Calculated properties

Compound  System  Theory  Remark  Minimum segregation energy over all sites, relative to a substitutional site in bulk Cu (negative if bound) [eV]
Cu(S) Σ11 (113)/[1-10] symmetric tilt grain boundary, fcc Cu host with S at the boundary  Γ = 1/0.85 atoms/nm²  RPBE  the same calculation in r2SCAN missed its lab check  -0.30